Computed values

PET-OMAD-S (machine-learned potential) predicts that MoNbW8 (P-1, no. 2) (-1.5% (001) biaxial strain) has an energy relative to the unstrained cell of 9.740 meV/atom and a mean in-plane stress, positive in tension of -6.707 GPa.
hybrid DFT (HSE06) predicts that CsRbO (F-43m, no. 216) has an energy of formation of -0.86 eV/atom.
hybrid DFT (HSE06) gives GaNi2Cu2Zr (Imm2, no. 44) a volume of 13.4 Å³/atom.
DFT-PBEsol predicts that K2NiF4-type Rb2ZnF4 (I4/mmm) has a lowest optical phonon at the zone centre (negative if imaginary) of 75.13 cm⁻¹.
HISS predicts that AlHfC2 (P4/mmm, no. 123) (uniaxially strained by +2.4% along [001]) (remark: without LO-TO splitting) has a top optical phonon of 628 cm-1.
DFT (LDA) predicts that In5P4Sb (I-4m2, no. 119) has a lowest optical phonon at the zone centre (negative if imaginary) of 36.13 cm⁻¹.
MACE-MPA-0 (machine-learned potential) gives NaKO (R3m) an elastic constant C44 of 16.00 GPa, a Poisson's ratio (Hill average) of 0.269, a longitudinal speed of sound in a polycrystal of 4.815 km/s, a transverse speed of sound in a polycrystal of 2.706 km/s and an elastic Debye temperature of 331.8 K.
HSEsol gives AgLiTe (F-43m, no. 216) a theoretical band gap of 1.58 eV.
DD-RSH-CAM predicts that Li2ThSr2Te5 (C2/m, no. 12) has a theoretical band gap of 1.62 eV.
DFT-PBEsol gives Cd3Mg2SSe4 (R3m, no. 160) (-1.5% (0001) biaxial strain) a volume of 26.1 Å³/atom.
DFT (r2SCAN) gives InNiTi (P6_3/mmc, no. 194) (with the lattice vectors of TiPtIn) a density of states within about 0.2 eV of the Fermi level of 0.732 states/eV per atom, a spin polarisation near the Fermi level of 28.16 %, a largest spin moment on one atom of 0.699 μB, a Drude plasma energy (mean over directions) of 3.651 eV, a Drude plasma energy (in the basal plane) of 2.680 eV and a Drude plasma energy (along c) of 5.061 eV.
hybrid DFT (HSE06) predicts that Be2HgCd2Se5 (R3m, no. 160) (with the lattice vectors of Cd2HgBe2S5) (remark: without LO-TO splitting) has a top optical phonon of 615 cm-1.
r2SCAN+rVV10 predicts that h-BN (P6_3/mmc, no. 194) (initial structure: P63/mmc) has a theoretical band gap of 4.74 eV. As measured, it has a band gap of 6.4 eV (hexagonal, approximate).
hybrid DFT (HSE06) predicts that ZrGa2-type Al2Ti (-3% (100) biaxial strain) has a theoretical band gap of 0.00 eV.
HISS predicts that NbWC2 (Pmm2, no. 25) (with the lattice vectors of WMoC2) (remark: without LO-TO splitting) has a top optical phonon of 730 cm-1.
mBEEF predicts that Sn4AgPd (P4/mmm, no. 123) has a density of states within about 0.2 eV of the Fermi level of 0.370 states/eV per atom.
DFT (r2SCAN) gives SnMnNa2I6 (R3, no. 146) a mean electron mass of 0.85 m_e.
optPBE-vdW gives AuYP (P-6m2, no. 187) a resistivity times mean free path, ρλ (in the basal plane) of 15.69 10⁻¹⁶ Ω m² and a resistivity times mean free path, ρλ (along c) of 12.49 10⁻¹⁶ Ω m².
r2SCAN-L predicts that ScSi2 (P6/mmm, no. 191) has an energy of formation of -0.30 eV/atom.
PET-OMAD-S (machine-learned potential) gives SnCa3Sr3S8 (R-3m, no. 166) an energy of formation of -1.84 eV/atom.
DFT-PBEsol predicts that Y2AsTe (R-3m, no. 166) has a volume of 25.9 Å³/atom.
hybrid DFT (HSE06) gives PdNb2Si2 (Immm, no. 71) (uniaxially strained by +0.75% along [100]) a theoretical band gap of 0.00 eV.
DFT (r2SCAN) predicts that Ga2Al2P3Sb (Amm2) has a theoretical smallest direct gap of 0.553 eV.
hybrid DFT (HSE06) predicts that Al4SbN3 (Cm, no. 8) has a theoretical band gap of 0.00 eV.